* alpha-cristobalite SiO$_2$ (101) surface carrying 4.9 × 10¹⁴ single silanols/cm², band of the Si-O stretch of O bonded to Hf and Si (mixed with the Hf-O stretch of O bonded to Hf and Si; one mode per cell) at the reacting site before the step Hf-O-H* + GaMe3 → Hf-O-GaMe2* + CH4 (earlier: HfCl4 binds at O-H and loses Cl as HCl, then H2O replaces the grafted group's Cl with OH, releasing HCl (three times)), lateral cell size 1.6 nm²: PBEsol (remark: not checked against measurements; rough, from few k-points) IR intensity per cell summed over both in-plane directions 33 km/mol